Simulation summary

TiSi₂O₆ (space group #5) by rSCAN (remark: doubtful: it includes the strain energy of another functional's geometry) → mixing energy relative to SiO₂ and TiO₂ in the P3221 structure 8.647 meV atom⁻¹